Computed values

Compound & Symmetry & Case & Method & Result \\
\hline
Al4PAs3 & R3m & - & GFN1-xTB (tight binding) & bulk modulus 68 GPa \\
Ni3Fe & Pmmn & +1% biaxial strain in the (001) plane & WC & calculated energy band gap 0.00 eV \\